DFT results

formula & system & method & remark & result \\
\hline
Si(111)–CH$_{3}$ at 100% coverage of the Si atop sites & band of the antisymmetric deformation of CH3 bonded to Si (18 modes per cell), 1.2 nm² cell & r2SCAN+rVV10 & not checked against measurements; this method's intensities are noisy on Si and Ge, and weak ones by twofold or more & IR intensity per cell with the field normal to the surface 0.4 km/mol \\
hydroxylated α-Al2O3(0001), with 15.3 bridging OH per nm² & band of the torsion of CH3 bonded to Si (3 modes per cell) at the reacting site after the step O-H* + SiMe2(NMe2)2 → O-SiMe2(NMe2)* + HNMe2, 1.4 nm² cell & PBEsol & not checked against measurements; the product may have lower forms; less sure, as it couples to atoms that were held; rough, from few k-points & absolute IR intensity A per cell (E ∥ surface, both directions summed) 13 km/mol \\